| formula | system | theory | remark | log10 of the rate of crossing the barrier in s⁻¹ (from the gas at 1 Torr, per free site, 400 °C) | log10 of the rate of crossing the barrier in s⁻¹ (from the gas at 1 Torr, per free site, 600 °C) | log10 of the rate of crossing the barrier in s⁻¹ (from the gas at 1 Torr, per free site, 800 °C) | log10 of the rate of crossing the barrier in s⁻¹ (from the gas at 1 Torr, per free site, 1000 °C) | log10 of the rate constant of crossing the barrier in s⁻¹ (from the adsorbed state, 400 °C) |
|---|---|---|---|---|---|---|---|---|
| strained Si(001)-2x1:H (−3.0% in-plane, negative for compression) | reaction PH3(g) + H* → PH2* + H2(g) (exchange with a surface group; the two bonds swap partners) at a surface Si atom, surface supercell of 2.22 nm² | transition-state theory on ωB97M-V//r²SCAN+rVV10 with a CCSD(T) cluster correction | not checked against measurements | -14.3 | -10.3 | -7.8 | -6.0 | -6.4 |